[LC-ωPBE-D3(BJ)/SMD//B3LYP-D4] rupture of the Si-N bond of SiF3-N(SiH3)2 (cluster model of silicon nitride) in aqueous solution by H2O2 with its O-O bond kept, 3 additional explicit H₂O, etchant at 1 mol L⁻¹, associative reaction path (remark: this method missed its lab check): Gibbs energy of the third intermediate relative to the separated reactants (adduct, 25 °C) = 8.6 kJ/mol, Gibbs energy of the fourth transition state relative to the separated reactants (Si-O forms, 25 °C) = 35.3 kJ/mol, Gibbs energy of the fourth intermediate relative to the separated reactants (adduct, 25 °C) = 23.7 kJ/mol, Gibbs energy of the fifth transition state relative to the separated reactants (3 H transfers, 25 °C) = 29.2 kJ/mol, Gibbs energy of the fifth intermediate relative to the separated reactants (adduct, 25 °C) = 10.9 kJ/mol, Gibbs energy of the sixth transition state relative to the separated reactants (Si-N breaks and H transfer, 25 °C) = 39.0 kJ/mol
[LC-ωPBE-D3(BJ)/SMD//B3LYP-D4] aqueous Si-N bond scission in Si(OSiH3)(NH2)2-NHSiH3, a silicon oxynitride cluster, by 2 HF, associative route in 1 M pre-associated etchant with 3 extra explicit solvent waters (remark: this method missed its lab check): Gibbs energy of the third intermediate relative to the separated reactants (adduct, 25 °C) = -61.8 kJ/mol, Gibbs energy of the fourth transition state relative to the separated reactants (2 H transfers, 25 °C) = -51.8 kJ/mol, Gibbs energy of the fourth intermediate relative to the separated reactants (adduct, 25 °C) = -76.0 kJ/mol, Gibbs energy of the fifth transition state relative to the separated reactants (2 H transfers, 25 °C) = -57.2 kJ/mol, Gibbs energy of the fifth intermediate relative to the separated reactants (adduct, 25 °C) = -91.0 kJ/mol, Gibbs energy of the sixth transition state relative to the separated reactants (Si-N breaks, 25 °C) = -65.7 kJ/mol
[PBE0-D3(BJ)/SMD//B3LYP-D4] Si–O bond-breaking reaction of SiF3-OAl(OH)2(H2O) (a molecular model of aluminum silicate) with HF and H3O⁺ acting together in water, associative route in 1 M pre-associated etchant with 3 extra explicit solvent waters (remark: this method missed its lab check; includes the metal's uptake of water; the metal may hold too few waters; forms with a further bridge, which can be much lower, were left out): Gibbs energy of the third intermediate relative to the separated reactants (adduct, 25 °C) = -48.1 kJ/mol, Gibbs energy of the fourth transition state relative to the separated reactants (2 H transfers, 25 °C) = -43.6 kJ/mol, Gibbs energy of the fourth intermediate relative to the separated reactants (adduct, 25 °C) = -58.1 kJ/mol, Gibbs energy of the fifth transition state relative to the separated reactants (Si-O breaks, 25 °C) = -10.8 kJ/mol, Gibbs energy of the product complex relative to the separated reactants (25 °C) = -34.1 kJ/mol
[ωB97M-V/C-PCM//B3LYP-D4] aqueous Si-O scission with the HF/H3O⁺ pair as the etchant (Si(OSiH3)2F-OSiH3 cluster for SiO2), associative route in 1 M pre-associated etchant with 3 extra explicit solvent waters (remark: this method missed its lab check): Gibbs energy of the third intermediate relative to the separated reactants (adduct, 25 °C) = 56.0 kJ/mol